First-principles data

crystal, system, theory, remark, height of the +2/+1 charge-state transition level above the valence band maximum of monoclinic HfO2 [eV]
complex of one oxygen vacancy and 2 hydrogen atoms near the m-HfO2(001)/a-SiO2 interface, 6.2 Å into the amorphous SiO2 from interface 1, DFT-r2SCAN, one site in one model; a metastable level in HSE06; its depth differs with its charge; the same calculation in HSE06 missed its lab check, 3.09